| compound | space group | case | theory | result |
|---|---|---|---|---|
| silver (Ag) | - | (001) surface slab, about 10 Å thick | WC | E$_{vac}$ − E$_{F}$ 4.32 eV |
| vacancy-ordered double perovskite Rb2TiCl6 | Fm-3m | (111) surface, 5.9 Å film | PET-OMAD-S (machine-learned potential) | surface formation energy 0.06 J/m^2 |